First-principles data

monoclinic Cu<sub>4</sub>GaTe<sub>5</sub> in Cm, #8, neutral Te-site vacancy (VTe) (site 3 of 5), 30-atom cell, from the pure elements; SevenNet-0 (machine-learned potential); E<sub>f</sub> 0.9 eV
Y8Ge3TeSe4 in R-3m, Br substituting for Se (site 1 of 2), 1 in 8; PET-MAD-S 1.6 (machine-learned potential); ΔE<sub>sub</sub> 1.7 eV
Pd13Sn2 in P-1, (100) surface, 9.0 Å film; hybrid DFT (HSE06); density of states within about 0.2 eV of the Fermi energy 0.508 states/eV per atom
orthorhombic NbIr in Pmma, #51, Zr replacing Nb (ZrNb) (site 1 of 2), 1 in 12; r2SCAN+SOC; ΔE<sub>sub</sub> -0.2 eV
tetragonal SrRu<sub>2</sub>SiP(100) surface in I4mm, #107, 6.2 Å film; DFT (r2SCAN); work function 3.9 eV
trigonal AgZnIn in P3m1, #156; HSE03; density of states within about 0.4 eV of the Fermi energy 0.317 states/eV per atom
orthorhombic BaCa<sub>2</sub>MgSe<sub>4</sub> in Cmcm, #63; SevenNet-l3i5 (machine-learned potential); bulk modulus B<sub>0</sub> 42 GPa
TiIrGe in P-6m2, Sb substituting for Ge, 1 in 12; hybrid DFT (HSE06); density of states within about 0.4 eV of the Fermi energy 0.466 states/eV per atom
UB2C in Pmma, (001) surface, 4.1 Å film; rVV10+SOC (remark: doubtful: it includes the strain energy of another functional's geometry); surface energy γ 3.1 J m-2
ReTe<sub>2</sub>, neutral Te-site vacancy (VTe) (site 1 of 4) in a sheet, 36-atom cell; HISS (remark: doubtful); electron affinity (EA) 3.9 eV
hexagonal SrNi<sub>2</sub>Al<sub>9</sub> in P6/mmm, #191, Pd replacing Ni (PdNi), 1 in 12; DFT (PBEsol); density of states within about 0.4 eV of the Fermi energy 0.351 states/eV per atom
tetragonal HfPt<sub>9</sub>Zn<sub>2</sub> in P4/mmm, #123, Ni replacing Pt (NiPt) (site 3 of 4), 1 in 18; hybrid DFT (HSE06); ΔE<sub>sub</sub> 0.5 eV
CaZn3Ge2 in C2/m, (100) surface, 7.2 Å film; vdW-DF2; work function 3.4 eV
La<sub>2</sub>PdGa<sub>10</sub>, (101)-cut slab, about 13 Å thick (on the ordered crystal's own axes), with Ge for the outermost Ga; hybrid DFT (HSE06); density of states within about 0.2 eV of the Fermi energy 0.254 states/eV per atom
Ta2V3W in R-3m, neutral Ta-on-W antisite, 24-atom cell, from the pure elements; mBEEF (remark: doubtful: it includes the strain energy of another functional's geometry); E<sub>f</sub> 0.6 eV
tetragonal Cu<sub>5</sub>Al<sub>4</sub> in I4/mmm, #139; DFT (PBEsol); lowest optical phonon frequency at Γ (imaginary shown as negative) 125.5 1/cm